DFT results

Formula & Symmetry & Theory & Remark & Energy of mixing ΔE_mix (reference states: Ba2GeSe4 and Sr2GeSe4, both in space group P21/m) [meV per atom] \\
\hline
Ba1 Ge2 Se8 Sr3 & Pm & DFT (LDA) & doubtful: it includes the strain energy of another functional's geometry & 9.804 \\